The (110) surface of TiCoCu2 in Pmmm (6.5 Å film) was studied in GGA-PBE, where its surface energy equals 1.63 J/m².
Within revPBE, the (100) surface of ZrTiO4 in C2/m (15.2 Å film) (remark: doubtful: it includes the strain energy of another functional's geometry) is found to have a surface energy of 0.93 J/m².
Within SCAN, C40 MoSi₂ (0001) (11.0 Å thick film) (remark: doubtful: it includes the strain energy of another functional's geometry) is found to have a surface energy of 2.24 J/m².
Within GGA-PBEsol, the (110) surface of zinc telluride (ZnTe) (12.9 Å thick film) is found to have a surface energy of 0.34 J/m². When it is measured, the surface energy is 0.56 J/m² ((110) face, fracture energy, fracture experiments).
The (001) surface of magnesium oxide (MgO) (4.2 Å thick film) was studied in r²SCAN (remark: doubtful: it includes the strain energy of another functional's geometry), where its surface energy equals 1.16 J/m². In experiments on it, the surface energy is 1.2 J/m² ((001) face, extrapolated to 0 K, cleavage or contact angle).
The (101̄0) surface of molybdenum ruthenium phosphide (MoRuP) in P6̄2m (10.5 Å thick film) was studied in r2SCAN+rVV10 (remark: doubtful: it includes the strain energy of another functional's geometry), where its surface energy equals 2.98 J/m².
Within DFT-LDA, the (001) surface of Sc2InN3 in Immm (4.8 Å film) (remark: doubtful: it includes the strain energy of another functional's geometry) is found to have a surface energy of 3.34 J/m².
Within GGA-PBE, the (11-20) surface of Cd3Se2Te in P3m1 (4.4 Å film) (remark: doubtful: it includes the strain energy of another functional's geometry) is found to have a surface energy of 0.25 J/m².